DFT results

| compound | symmetry | system | method | result |
|---|---|---|---|---|
| hexagonal tungsten trioxide | P6/mmm, hexagonal | - | DFT-r2SCAN | shear modulus (VRH average) 121.2 GPa; Young's modulus (Voigt–Reuss–Hill average) 300.9 GPa; stiffness matrix element C11 403.1 GPa; stiffness matrix element C12 96.83 GPa; stiffness matrix element C13 36.71 GPa |
| MgZnGaAl3O8 | R3m | -1.6% biaxial strain in the (0001) plane | DFT-PBEsol | strain perpendicular to the (0001) plane 0.912 % |
| Sr₂Zr₂P₃Cl₃ | Amm2, orthorhombic | at 2 gigapascals | SCAN | DOS within ~0.2 eV of EF 0.065 states/eV per atom |
| Pb₄Zn₂SeTe₅ | Pm, monoclinic | under uniaxial strain of +0.5% in the [100] direction | DFT-PBE | elastic strain energy 0.001 meV/atom; longitudinal stress in uniaxial tension (+) or compression (−) 0.029 GPa |